Computed values

With RPBE + Boltzmann transport, we obtain for Pd<sub>3</sub>Be (Cmcm) (remark: the same calculation in r2SCAN missed its lab check) an electron mean free path at 295 K, as ρλ over the phonon-limited resistivity (along a) of 23.4 nm, an electron mean free path at 295 K, as ρλ over the phonon-limited resistivity (along b) of 20.4 nm, an electron mean free path at 295 K, as ρλ over the phonon-limited resistivity (along c) of 17.5 nm, a current-weighted electron mean free path at 295 K (along a) of 24.8 nm, a current-weighted electron mean free path at 295 K (along b) of 21.4 nm and a current-weighted electron mean free path at 295 K (along c) of 18.6 nm.